According to DFT-PBEsol, MgCdTe2 (space group #160) (at the lattice parameters of MgZnTe2) has a frequency of the lowest Γ-point optical mode (negative values denote imaginary frequencies) of 13.18 cm^-1. According to DFT-PBEsol, Ba2HfZrO6 (space group P4/mmm) (-0.5% uniaxial strain along [110]) has a frequency of the lowest Γ-point optical mode (negative values denote imaginary frequencies) of 78.97 cm^-1, an ε_∞ (isotropic average) of 4.830 and a directionally averaged long-wavelength refractive index of 2.198. According to PBE+D3(BJ), wurtzite CdSe (space group P63mc) (+1.6% biaxial strain in the (11-20) plane, other dimensions held) has a frequency of the lowest Γ-point optical mode (negative values denote imaginary frequencies) of 29.99 cm^-1. According to DFT-PBEsol, Pb4Te3Se (space group #221) (at the lattice parameters of Ba4Te3Se) has a frequency of the lowest Γ-point optical mode (negative values denote imaginary frequencies) of -88.63 cm^-1. At the rev-vdW-DF2 level, TlAl2CAs (space group #99) shows a frequency of the lowest Γ-point optical mode (negative values denote imaginary frequencies) of 60.93 cm^-1. According to PET-OMat-S (machine-learned potential), Ga5AlN6 (space group R3) has a frequency of the lowest Γ-point optical mode (negative values denote imaginary frequencies) of 149.7 cm^-1. At the PET-OMat-S (machine-learned potential) level, Zn2GeSiN4 (space group #7) shows a frequency of the lowest Γ-point optical mode (negative values denote imaginary frequencies) of 127.3 cm^-1. At the PET-OMat-S (machine-learned potential) level, Li2GaAlO4 (space group C2/m) shows a frequency of the lowest Γ-point optical mode (negative values denote imaginary frequencies) of 206.0 cm^-1. According to DFT-PBEsol, B2 ruthenium monosilicide (+1.2% shear, axes [001] and [110]) has a frequency of the lowest Γ-point optical mode (negative values denote imaginary frequencies) of 224.0 cm^-1. At the SevenNet-l3i5 (machine-learned potential) level, VHfCN (space group #123) shows a frequency of the lowest Γ-point optical mode (negative values denote imaginary frequencies) of -124.4 cm^-1. According to Stillinger-Weber (force field), ZnSe (space group P63mc) (on the lattice of ZnS) has a frequency of the lowest Γ-point optical mode (negative values denote imaginary frequencies) of 117.7 cm^-1. According to GFN1-xTB (tight binding), Si3Ge2Sn (space group #156) has a frequency of the lowest Γ-point optical mode (negative values denote imaginary frequencies) of 21.29 cm^-1. According to PET-OMAD-S (machine-learned potential), PdAgCuIn (space group #156) has a frequency of the lowest Γ-point optical mode (negative values denote imaginary frequencies) of 64.06 cm^-1. At the GFN1-xTB (tight binding) level, Ga2AlAs3 (space group Imm2) (+3% biaxial strain in the (001) plane) shows a frequency of the lowest Γ-point optical mode (negative values denote imaginary frequencies) of 64.96 cm^-1. At the DFT (LDA) level, 2H-SiGe (+1.2% [11-20] uniaxial strain) shows a frequency of the lowest Γ-point optical mode (negative values denote imaginary frequencies) of 71.42 cm^-1. At the DFT-PBEsol level, Si2C3 (space group #119) shows a frequency of the lowest Γ-point optical mode (negative values denote imaginary frequencies) of 223.4 cm^-1. According to DFT-PBEsol, tetragonal yttrium oxide chloride (space group #129) has a frequency of the lowest Γ-point optical mode (negative values denote imaginary frequencies) of 98.52 cm^-1, an ε_∞ (isotropic average) of 4.423, a directionally averaged long-wavelength refractive index of 2.103 and a refractive index difference n_e − n_o of -0.063. At the PET-MAD-S 1.6 (machine-learned potential) level, WNbO4 (space group #65) shows a frequency of the lowest Γ-point optical mode (negative values denote imaginary frequencies) of 105.9 cm^-1. At the DFT-PBE level, AuGaO2 (space group #156) shows a frequency of the lowest Γ-point optical mode (negative values denote imaginary frequencies) of -97.59 cm^-1. At the DFT-r2SCAN level, ScGaGeSiO7 (space group #1) (-1% equibiaxial strain in (001)) shows a frequency of the lowest Γ-point optical mode (negative values denote imaginary frequencies) of 118.0 cm^-1, an ε_∞ (isotropic average) of 3.451 and a directionally averaged long-wavelength refractive index of 1.858. According to r²SCAN+rVV10, 1T-SnSe2 (space group P-3m1) (+3% biaxial strain in the (0001) plane) has a frequency of the lowest Γ-point optical mode (negative values denote imaginary frequencies) of 125.1 cm^-1. According to DFT-PBEsol, Hg3SSe2 (space group #119) (at the lattice parameters of Cd3SSe2) has a frequency of the lowest Γ-point optical mode (negative values denote imaginary frequencies) of 15.95 cm^-1. According to PET-OMAD-S (machine-learned potential), HfSc3 (space group #187) has a frequency of the lowest Γ-point optical mode (negative values denote imaginary frequencies) of 72.46 cm^-1. According to DFT-PBE, HfSn3O8 (space group #65) (-1.5% equibiaxial strain in (001)) has a frequency of the lowest Γ-point optical mode (negative values denote imaginary frequencies) of 92.18 cm^-1, an ε_∞ (isotropic average) of 4.559 and a directionally averaged long-wavelength refractive index of 2.135.